## Ba2CaRuO6 [I4/m]
HSE results
remark: not the ground state
formation energy: -2.18 eV/atom

## YAuSi [#189]
r²SCAN results
formation energy: -0.86 eV/atom

## Li<sub>2</sub>TeI<sub>3</sub>Br<sub>3</sub> [#8]
optB88-vdW results
formation energy: -1.11 eV/atom

## ordered InP<sub>0.25</sub>As<sub>0.25</sub>Sb<sub>0.5</sub> [#38]
WC results
remark: doubtful: it includes the strain energy of another functional's geometry
formation energy: -0.10 eV/atom

## Ba<sub>2</sub>GeTe<sub>5</sub> [#8]
PET-OMat-S (machine-learned potential) results
formation energy: -0.88 eV/atom

## CsAlSeS [#40]
PET-OMAD-S (machine-learned potential) results
formation energy: -1.25 eV/atom

## Sr2CaCu [P4mm]
GGA-PBEsol results
formation energy: 0.05 eV/atom

## AuCuGa<sub>2</sub>Te<sub>3</sub>Se [#8]
PET-MAD-S 1.6+D3(BJ) (machine-learned potential) results
formation energy: -0.31 eV/atom

## ZrCdZn2 [F-43m]
HSE results
remark: doubtful: it includes the strain energy of another functional's geometry
formation energy: -0.02 eV/atom

## VSTe [#156]
rVV10 results
formation energy: -0.61 eV/atom

## HfPtPd<sub>2</sub> [#123]
GGA-PBEsol results
formation energy: -0.99 eV/atom

## W<sub>2</sub>SiC [#44]
GGA-PBEsol results
formation energy: 0.21 eV/atom

## KGaSi [P-6m2]
r²SCAN results
formation energy: -0.19 eV/atom

## Zr<sub>3</sub>C<sub>2</sub>As [#194]
DFT-LDA results
remark: doubtful: it includes the strain energy of another functional's geometry
formation energy: -1.04 eV/atom

## Ag<sub>2</sub>GeTe<sub>2</sub>Se [#36]
HSE results
formation energy: -0.18 eV/atom

## TiMo2SiC2 [P63/mmc]
HSE results
formation energy: -0.48 eV/atom

## Pb<sub>3</sub>Hf<sub>2</sub>O<sub>7</sub> [#139]
SevenNet-0 (machine-learned potential) results
formation energy: -2.30 eV/atom

## FeAs<sub>2</sub>O [#26]
r²SCAN+rVV10 results
remark: doubtful: it includes the strain energy of another functional's geometry
formation energy: -0.44 eV/atom

## CsInS2 [I-4m2]
GGA-PBEsol results
formation energy: -0.95 eV/atom

## HgMg<sub>2</sub>S<sub>2</sub>Te [#156]
HSE results
formation energy: -0.99 eV/atom

## InLa<sub>2</sub>Zn<sub>3</sub>Al<sub>4</sub> [#115]
r²SCAN+SOC results
formation energy: -0.47 eV/atom

## Mg3ZnO4 [P4/nmm]
SOGGA results
formation energy: -2.39 eV/atom

## Mg<sub>2</sub>Sn<sub>3</sub>S<sub>5</sub> [#166]
r²SCAN results
formation energy: -0.86 eV/atom

## ordered Ge<sub>2.5</sub>Sn<sub>1.5</sub>C<sub>3</sub> [#8]
r²SCAN+rVV10 results
remark: doubtful: it includes the strain energy of another functional's geometry
formation energy: 0.69 eV/atom